MoPd7 (I4/mmm), -2.25% (100) biaxial strain, out-of-plane dimension fixed
functional: DFT (PBEsol)
density of states within about 0.2 eV of the Fermi level: 0.880 states/eV per atom
energy relative to the unstrained cell: 23.60 meV/atom
mean in-plane stress, positive in tension: -12.31 GPa

As2TeZn (R3m), biaxial ε∥ = -0.5%, (0001) plane
functional: HSE06+D3
calculated smallest direct gap: 1.104 eV
hole mass (harmonic mean over directions): 0.247 m_e
energy relative to the unstrained cell: 0.510 meV/atom
mean in-plane stress, positive in tension: -0.595 GPa

F6LiPRb2 (Fm-3m)
functional: HSE06+BSE
binding energy of the lowest direct exciton: 1.334 eV
energy of the lowest bright exciton: 4.316 eV
refractive index at 589 nm with excitons: 1.746

Cu2InRhSc4 (R-3m), strained +4.5% in shear between [0001] and [1-100]
functional: r2SCAN-L
density of states within about 0.2 eV of the Fermi level: 0.660 states/eV per atom

Co2WZn (P4/mmm)
functional: DFT (r2SCAN)
density of states within about 0.2 eV of the Fermi level: 0.634 states/eV per atom
mean Fermi velocity: 4.536 10⁵ m/s
shear modulus (Hill average): 111.4 GPa
Young's modulus (Hill average): 288.1 GPa
elastic constant C11: 402.1 GPa
elastic constant C12: 137.0 GPa

As2Mg2Sc (P-3m1), biaxial ε∥ = -2%, (10-10) plane
functional: r2SCAN+D3(BJ)
lattice constant c: 6.478 Å
density: 4.065 g/cm³
mean distance to the nearest neighbour: 2.610 Å
shortest distance from Mg to its first shell of neighbours: 2.553 Å
longest distance from Mg to its first shell of neighbours: 2.678 Å
strain normal to the (10-10) plane: 1.694 %

Be3STe3Zn (R3m)
functional: DFT (r2SCAN)
elastic constant C33: 129.9 GPa
elastic constant C44: 36.28 GPa
Poisson's ratio (Hill average): 0.236
longitudinal speed of sound in a polycrystal: 4.914 km/s
transverse speed of sound in a polycrystal: 2.888 km/s
elastic Debye temperature: 341.1 K

Ge4Hf3Pd4Zr (Pm), biaxial ε∥ = +1%, (001) plane
functional: DFT (r2SCAN)
energy relative to the unstrained cell: 2.941 meV/atom
mean in-plane stress, positive in tension: 2.752 GPa

CaH2 (P4/nmm)
functional: hybrid DFT (HSE06)
calculated band gap: 3.8 eV

F9MnTi2 (P-3m1)
functional: HSE12
calculated band gap: 0.0 eV

Al4CuNi3 (Pmmm)
functional: DFT (r2SCAN)
density of states within about 0.2 eV of the Fermi level: 0.323 states/eV per atom

Ir3Te4 (R-3m)
functional: MACE-MPA-0 (machine-learned potential)
remark: doubtful: it includes the strain energy of another functional's geometry
formation energy: -0.1 eV per atom

SrP2PtO6 (R-3m)
functional: DFT (r2SCAN)
volume: 13 Å³ per atom

BrFPb, 2D sheet
functional: DFT (r2SCAN)
ionization energy: 7.5 eV

Fe2Pt5Zn (I4/mmm), AFM, alternating (110) planes
functional: hybrid DFT (HSE06)
remark: doubtful: it includes the strain energy of another functional's geometry
energy relative to the ferromagnetic start: 83.72 meV per Fe atom

AuO2Y (P63/mmc), +1% (0001) biaxial strain, out-of-plane dimension fixed
functional: HSE06@PBE
calculated smallest direct gap: 3.455 eV

Mg7Se5Te2 (R3m)
functional: DFT (r2SCAN)
hole mass (harmonic mean over directions): 0.552 m_e

Al4CoPtRh2 (R-3m)
functional: DFT (PBEsol)
volume: 13 Å³ per atom

Ba3MgRh2O8 (P-3m1)
functional: DFT (r2SCAN)
formation energy: -1.9 eV per atom

Br2Pb3S2 (C2/m)
functional: MS1
formation energy: -0.7 eV per atom

TiGe (Cmmm), on the lattice of TiSi
functional: DFT (LDA)
remark: without LO-TO splitting
highest zone-center phonon: 320 cm⁻¹

CaIn2O4 (R-3m)
functional: r2SCAN+rVV10
volume: 15 Å³ per atom

Ge5Si2 (R3m), at 3 GPa
functional: Tersoff (force field)
volume: 21 Å³ per atom

C4MoV3 (I4/mmm)
functional: DFT (PBEsol)
remark: without LO-TO splitting
highest zone-center phonon: 703 cm⁻¹